## beta-Na2S2, electrons
HSE06 with spin–orbit coupling results
thermoelectric power at 900 K and a carrier density of 1e+18 cm⁻³: -569 uV/K
thermoelectric power at 900 K and a carrier density of 1e+19 cm⁻³: -372 uV/K
thermoelectric power at 900 K and a carrier density of 1e+20 cm⁻³: -189 uV/K
thermoelectric power at 900 K and a carrier density of 1e+21 cm⁻³: -75 uV/K

## HfLa2O5 in C2/c, electrons
r2SCAN with spin–orbit coupling results
thermoelectric power at 900 K and a carrier density of 1e+18 cm⁻³: -632 uV/K
thermoelectric power at 900 K and a carrier density of 1e+19 cm⁻³: -434 uV/K
thermoelectric power at 900 K and a carrier density of 1e+20 cm⁻³: -242 uV/K
thermoelectric power at 900 K and a carrier density of 1e+21 cm⁻³: -92 uV/K

## Ba7Cl2F12 in P-6, electrons
HSE06 with spin–orbit coupling results
thermoelectric power at 900 K and a carrier density of 1e+18 cm⁻³: -577 uV/K
thermoelectric power at 900 K and a carrier density of 1e+19 cm⁻³: -380 uV/K
thermoelectric power at 900 K and a carrier density of 1e+20 cm⁻³: -190 uV/K
thermoelectric power at 900 K and a carrier density of 1e+21 cm⁻³: -48 uV/K

## GeSeS in Pmm2, holes
HSE06 with spin–orbit coupling results
thermoelectric power at 900 K and a carrier density of 1e+18 cm⁻³: 464 uV/K
thermoelectric power at 900 K and a carrier density of 1e+19 cm⁻³: 490 uV/K
thermoelectric power at 900 K and a carrier density of 1e+20 cm⁻³: 296 uV/K
thermoelectric power at 900 K and a carrier density of 1e+21 cm⁻³: 109 uV/K

## AgYSrSeS2 in Cmcm, holes
HSE06 with spin–orbit coupling results
thermoelectric power at 900 K and a carrier density of 1e+18 cm⁻³: 690 uV/K
thermoelectric power at 900 K and a carrier density of 1e+19 cm⁻³: 492 uV/K
thermoelectric power at 900 K and a carrier density of 1e+20 cm⁻³: 299 uV/K
thermoelectric power at 900 K and a carrier density of 1e+21 cm⁻³: 124 uV/K

## AlSiSe3 in P-31m, electrons
r2SCAN with spin–orbit coupling results
thermoelectric power at 900 K and a carrier density of 1e+18 cm⁻³: -518 uV/K
thermoelectric power at 900 K and a carrier density of 1e+19 cm⁻³: -333 uV/K
thermoelectric power at 900 K and a carrier density of 1e+20 cm⁻³: -213 uV/K
thermoelectric power at 900 K and a carrier density of 1e+21 cm⁻³: -134 uV/K

## UO5Se in P2_1/m, holes
r2SCAN with spin–orbit coupling results
thermoelectric power at 900 K and a carrier density of 1e+18 cm⁻³: 782 uV/K
thermoelectric power at 900 K and a carrier density of 1e+19 cm⁻³: 584 uV/K
thermoelectric power at 900 K and a carrier density of 1e+20 cm⁻³: 386 uV/K
thermoelectric power at 900 K and a carrier density of 1e+21 cm⁻³: 194 uV/K

## Y2Se2S in Cmcm, holes
r2SCAN with spin–orbit coupling results
remark: The undoped crystal's own electrons and holes change the coefficient by 10 μV/K or more up to 10¹⁸ per cm³ at 900 K, and the second set's often at heavier doping and lower temperature too. Those values hang on the gap, and on giving electrons and holes the same relaxation time. r2SCAN usually makes a gap too narrow. HSE06 gives these bands a gap of 1.27 eV
thermoelectric power at 900 K and a carrier density of 1e+18 cm⁻³: 506 uV/K
thermoelectric power at 900 K and a carrier density of 1e+19 cm⁻³: 396 uV/K
thermoelectric power at 900 K and a carrier density of 1e+20 cm⁻³: 211 uV/K
thermoelectric power at 900 K and a carrier density of 1e+21 cm⁻³: 86 uV/K

## 2H-WS2, holes
HSE06 with spin–orbit coupling results
thermoelectric power at 900 K and a carrier density of 1e+18 cm⁻³: 586 uV/K
thermoelectric power at 900 K and a carrier density of 1e+19 cm⁻³: 389 uV/K
thermoelectric power at 900 K and a carrier density of 1e+20 cm⁻³: 205 uV/K
thermoelectric power at 900 K and a carrier density of 1e+21 cm⁻³: 85 uV/K

## ZnNa2Ge in Cmcm, electrons
HSE06 with spin–orbit coupling results
thermoelectric power at 900 K and a carrier density of 1e+18 cm⁻³: -46 uV/K
thermoelectric power at 900 K and a carrier density of 1e+19 cm⁻³: -54 uV/K
thermoelectric power at 900 K and a carrier density of 1e+20 cm⁻³: -110 uV/K
thermoelectric power at 900 K and a carrier density of 1e+21 cm⁻³: -86 uV/K

## BaSe3 in P-42_1m, holes
HSE06 with spin–orbit coupling results
thermoelectric power at 900 K and a carrier density of 1e+18 cm⁻³: 815 uV/K
thermoelectric power at 900 K and a carrier density of 1e+19 cm⁻³: 617 uV/K
thermoelectric power at 900 K and a carrier density of 1e+20 cm⁻³: 419 uV/K
thermoelectric power at 900 K and a carrier density of 1e+21 cm⁻³: 224 uV/K

## Ag5PS4Cl2 in Amm2, electrons
HSE06 with spin–orbit coupling results
thermoelectric power at 900 K and a carrier density of 1e+18 cm⁻³: -469 uV/K
thermoelectric power at 900 K and a carrier density of 1e+19 cm⁻³: -275 uV/K
thermoelectric power at 900 K and a carrier density of 1e+20 cm⁻³: -109 uV/K

## BaNaBO3 in C2/m, electrons
r2SCAN with spin–orbit coupling results
thermoelectric power at 900 K and a carrier density of 1e+18 cm⁻³: -575 uV/K
thermoelectric power at 900 K and a carrier density of 1e+19 cm⁻³: -378 uV/K
thermoelectric power at 900 K and a carrier density of 1e+20 cm⁻³: -190 uV/K
thermoelectric power at 900 K and a carrier density of 1e+21 cm⁻³: -57 uV/K

## BaCrO4 in Pnma, holes
HSE06 with spin–orbit coupling results
thermoelectric power at 900 K and a carrier density of 1e+18 cm⁻³: 860 uV/K
thermoelectric power at 900 K and a carrier density of 1e+19 cm⁻³: 662 uV/K
thermoelectric power at 900 K and a carrier density of 1e+20 cm⁻³: 464 uV/K
thermoelectric power at 900 K and a carrier density of 1e+21 cm⁻³: 268 uV/K

## SnCsF3 in Pnma, holes
r2SCAN with spin–orbit coupling results
thermoelectric power at 900 K and a carrier density of 1e+18 cm⁻³: 778 uV/K
thermoelectric power at 900 K and a carrier density of 1e+19 cm⁻³: 580 uV/K
thermoelectric power at 900 K and a carrier density of 1e+20 cm⁻³: 382 uV/K
thermoelectric power at 900 K and a carrier density of 1e+21 cm⁻³: 188 uV/K

## Ag5PO4Te in P4/nmm, electrons
r2SCAN with spin–orbit coupling results
remark: The undoped crystal's own electrons and holes change the coefficient by 10 μV/K or more up to 10¹⁸ per cm³ at 900 K, and the second set's often at heavier doping and lower temperature too. Those values hang on the gap, and on giving electrons and holes the same relaxation time. r2SCAN usually makes a gap too narrow. HSE06 gives these bands a gap of 1.37 eV
thermoelectric power at 900 K and a carrier density of 1e+18 cm⁻³: -249 uV/K
thermoelectric power at 900 K and a carrier density of 1e+19 cm⁻³: -293 uV/K
thermoelectric power at 900 K and a carrier density of 1e+20 cm⁻³: -132 uV/K

## Mg2PO4Cl in Pna2_1, electrons
HSE06 with spin–orbit coupling results
thermoelectric power at 900 K and a carrier density of 1e+18 cm⁻³: -527 uV/K
thermoelectric power at 900 K and a carrier density of 1e+19 cm⁻³: -331 uV/K
thermoelectric power at 900 K and a carrier density of 1e+20 cm⁻³: -150 uV/K

## Ge2TeS in P21/m, holes
HSE06 with spin–orbit coupling results
thermoelectric power at 900 K and a carrier density of 1e+18 cm⁻³: 526 uV/K
thermoelectric power at 900 K and a carrier density of 1e+19 cm⁻³: 484 uV/K
thermoelectric power at 900 K and a carrier density of 1e+20 cm⁻³: 298 uV/K
thermoelectric power at 900 K and a carrier density of 1e+21 cm⁻³: 120 uV/K

## Rh2BaSi9 in C2/c, holes
HSE06 with spin–orbit coupling results
thermoelectric power at 900 K and a carrier density of 1e+18 cm⁻³: 86 uV/K
thermoelectric power at 900 K and a carrier density of 1e+19 cm⁻³: 145 uV/K
thermoelectric power at 900 K and a carrier density of 1e+20 cm⁻³: 273 uV/K
thermoelectric power at 900 K and a carrier density of 1e+21 cm⁻³: 124 uV/K

## SnHgCuAgS4 in I-4, holes
r2SCAN with spin–orbit coupling results
remark: The undoped crystal's own electrons and holes change the coefficient by 10 μV/K or more up to 10¹⁹ per cm³ at 300 K, up to 10²⁰ at 600 K and up to 10²⁰ at 900 K, and the second set's often at heavier doping and lower temperature too. Those values, of which some even have their sign reversed, hang on the gap, and on giving electrons and holes the same relaxation time. r2SCAN usually makes a gap too narrow. HSE06 gives these bands a gap of 0.72 eV
thermoelectric power at 900 K and a carrier density of 1e+18 cm⁻³: -51 uV/K
thermoelectric power at 900 K and a carrier density of 1e+19 cm⁻³: -25 uV/K
thermoelectric power at 900 K and a carrier density of 1e+20 cm⁻³: 190 uV/K
thermoelectric power at 900 K and a carrier density of 1e+21 cm⁻³: 166 uV/K

## Al2SbAs in I-42d, electrons
r2SCAN with spin–orbit coupling results
thermoelectric power at 900 K and a carrier density of 1e+18 cm⁻³: -630 uV/K
thermoelectric power at 900 K and a carrier density of 1e+19 cm⁻³: -432 uV/K
thermoelectric power at 900 K and a carrier density of 1e+20 cm⁻³: -242 uV/K
thermoelectric power at 900 K and a carrier density of 1e+21 cm⁻³: -101 uV/K

## NiMgSrH4 in P2_13, electrons
r2SCAN with spin–orbit coupling results
thermoelectric power at 900 K and a carrier density of 1e+18 cm⁻³: -805 uV/K
thermoelectric power at 900 K and a carrier density of 1e+19 cm⁻³: -607 uV/K
thermoelectric power at 900 K and a carrier density of 1e+20 cm⁻³: -408 uV/K
thermoelectric power at 900 K and a carrier density of 1e+21 cm⁻³: -210 uV/K

## RbTlS2O8 in R32, holes
r2SCAN with spin–orbit coupling results
thermoelectric power at 900 K and a carrier density of 1e+18 cm⁻³: 834 uV/K
thermoelectric power at 900 K and a carrier density of 1e+19 cm⁻³: 636 uV/K
thermoelectric power at 900 K and a carrier density of 1e+20 cm⁻³: 438 uV/K
thermoelectric power at 900 K and a carrier density of 1e+21 cm⁻³: 242 uV/K

## tetragonal YOF in P4/nmm, holes
HSE06 with spin–orbit coupling results
thermoelectric power at 900 K and a carrier density of 1e+18 cm⁻³: 866 uV/K
thermoelectric power at 900 K and a carrier density of 1e+19 cm⁻³: 667 uV/K
thermoelectric power at 900 K and a carrier density of 1e+20 cm⁻³: 469 uV/K
thermoelectric power at 900 K and a carrier density of 1e+21 cm⁻³: 270 uV/K